optB88-vdW run on L12 Ni3Fe (space group Pm-3m), Re substituting for Ni, 1 in 24 (remark: doubtful) finished: net spin moment of the cell = 35.38 μB
PBEsol run on monoclinic MnP₄ (space group Cc), Fe-for-Mn substitution (site 2 of 2), 1 in 8 (remark: doubtful: the cell isn't fully relaxed) finished: net spin moment of the cell = 1 μB, largest spin moment on one atom = 0.552 μB